Within hybrid DFT (HSE06), Hf on Al's site next to a vacancy of Al in alpha-Al2O3 (space group R-3c) (charge -3, spin 1/2, about C1 symmetry, nucleus: Al with 6 O at 1.81 to 2.00 Å, 3.42 Å from the atom with the most spin) (remark: the isotropic part lacks core polarization) is found to have an aluminum-27 A-tensor principal value closest to zero of 19.1 MHz, an aluminum-27 A-tensor principal value ranked second by magnitude of 19.8 MHz and a largest-magnitude principal value of the ²⁷Al hyperfine tensor of 22.0 MHz.

Within hybrid DFT (HSE06), a complex of a Mg dopant on an Al site and an Al vacancy in wurtzite AlN (charge -1, spin 3/2, about Cs symmetry, nucleus: Al with 4 N at 1.83 to 1.90 Å, 3.88 Å from the atom with the most spin, mean of 2 alike) (remark: the isotropic part lacks core polarization) is found to have an aluminum-27 A-tensor principal value closest to zero of -6.65 MHz, an aluminum-27 A-tensor principal value ranked second by magnitude of -7.80 MHz and a largest-magnitude principal value of the ²⁷Al hyperfine tensor of -7.98 MHz.